Calculated properties

At the r²SCAN+rVV10 with HSE06 band edges level, Pm-3m Rb3AuO(110) on P-1 HfZrO4(001) [baddeleyite (001)] shows a VBO (Rb$_{3}$AuO relative to HfZrO$_{4}$) of 3.04 eV and a CBO (Rb$_{3}$AuO relative to HfZrO$_{4}$) of -1.35 eV. At the r²SCAN+rVV10 with HSE06 band edges level, the tetragonal AlInP$_{2}$(100) [zincblende (110)]/rhombohedral CaGa$_{2}$As$_{2}$(11$\bar{2}$0) interface shows a VBO (AlInP$_{2}$ relative to CaGa$_{2}$As$_{2}$) of -1.77 eV and a CBO (AlInP$_{2}$ relative to CaGa$_{2}$As$_{2}$) of 0.01 eV. At the r²SCAN+rVV10 with HSE06 band edges level, the cubic Lu$_{2}$O$_{3}$(110)/tetragonal AlInAs$_{2}$(112) [zincblende (110)] interface shows a VBO (Lu$_{2}$O$_{3}$ relative to AlInAs$_{2}$) of -2.24 eV and a CBO (Lu$_{2}$O$_{3}$ relative to AlInAs$_{2}$) of 2.07 eV. At the r²SCAN+rVV10 with HSE06 band edges level, the SiO$_{2}$(001) (P4$_{1}$2$_{1}$2)/tetragonal ZrO$_{2}$(001) interface shows a VBO (SiO$_{2}$ relative to ZrO$_{2}$) of -0.54 eV and a CBO (SiO$_{2}$ relative to ZrO$_{2}$) of 1.33 eV. At the r²SCAN+rVV10 with HSE06 band edges level, the hexagonal CdSe(10$\bar{1}$0)/cubic BaZrO$_{3}$(100) interface shows a VBO (CdSe relative to BaZrO$_{3}$) of 1.18 eV and a CBO (CdSe relative to BaZrO$_{3}$) of -2.05 eV. At the r²SCAN+rVV10 with HSE06 band edges level, I-42d AgInSe2(110) on I-42d CuAlTe2(110) (remark: not checked against measurements) shows a VBO (AgInSe$_{2}$ relative to CuAlTe$_{2}$) of -0.48 eV and a CBO (AgInSe$_{2}$ relative to CuAlTe$_{2}$) of -1.71 eV. At the r²SCAN+rVV10 with HSE06 band edges level, the cubic BP(100)/cubic Lu$_{2}$O$_{3}$(100) interface shows a VBO (BP relative to Lu$_{2}$O$_{3}$) of 3.45 eV and a CBO (BP relative to Lu$_{2}$O$_{3}$) of -0.31 eV. At the r²SCAN+rVV10 with HSE06 band edges level, the cubic InAs(100)/stannite Cu$_{2}$CdSnTe$_{4}$(001) interface shows a VBO (InAs relative to Cu$_{2}$CdSnTe$_{4}$) of 0.37 eV and a CBO (InAs relative to Cu$_{2}$CdSnTe$_{4}$) of 0.15 eV. At the r²SCAN+rVV10 with HSE06 band edges level, the corundum-type Mg$_{4}$Nb$_{2}$O$_{9}$(0001)/layered LiNbO$_{2}$(0001) interface shows a VBO (Mg$_{4}$Nb$_{2}$O$_{9}$ relative to LiNbO$_{2}$) of -3.02 eV and a CBO (Mg$_{4}$Nb$_{2}$O$_{9}$ relative to LiNbO$_{2}$) of -0.13 eV. At the r²SCAN+rVV10 with HSE06 band edges level, the cubic CaSe(100)/half-Heusler DyNiSb(100) interface (remark: 4f levels left out) shows a VBO (CaSe relative to DyNiSb) of -2.04 eV and a CBO (CaSe relative to DyNiSb) of 0.38 eV. At the r²SCAN+rVV10 with HSE06 band edges level, the hexagonal MoTe$_{2}$(0001)/spinel ZnAl$_{2}$S$_{4}$(111) interface shows a VBO (MoTe$_{2}$ relative to ZnAl$_{2}$S$_{4}$) of 0.17 eV and a CBO (MoTe$_{2}$ relative to ZnAl$_{2}$S$_{4}$) of -2.04 eV. According to r²SCAN+rVV10 with HSE06 band edges, the orthorhombic Sr$_{2}$PdO$_{3}$(101)/zircon-type ZrSiO$_{4}$(100) interface has a VBO (Sr$_{2}$PdO$_{3}$ relative to ZrSiO$_{4}$) of 2.87 eV and a CBO (Sr$_{2}$PdO$_{3}$ relative to ZrSiO$_{4}$) of -1.59 eV. At the r²SCAN+rVV10 with HSE06 band edges level, F-43m BeS(110) on P3221 SiO2(01-11) shows a VBO (BeS relative to SiO$_{2}$) of 1.67 eV and a CBO (BeS relative to SiO$_{2}$) of -2.12 eV. At the HSE level, the cubic AlAs(111)A/cubic InP(111)B interface, fit 3 (remark: not checked against measurements) shows a VBO (AlAs relative to InP) of -0.19 eV and a CBO (AlAs relative to InP) of 0.40 eV. At the r²SCAN+rVV10 with HSE06 band edges level, the hexagonal MoTe$_{2}$(0001)/rhombohedral La$_{4}$Ti$_{3}$O$_{12}$(0001) interface shows a VBO (MoTe$_{2}$ relative to La$_{4}$Ti$_{3}$O$_{12}$) of 1.22 eV and a CBO (MoTe$_{2}$ relative to La$_{4}$Ti$_{3}$O$_{12}$) of -2.06 eV. According to r²SCAN+rVV10 with HSE06 band edges, the tetragonal PbTiO$_{3}$(210)/SnSe(010) (Cmcm) interface has a VBO (PbTiO$_{3}$ relative to SnSe) of -2.05 eV and a CBO (PbTiO$_{3}$ relative to SnSe) of 0.32 eV.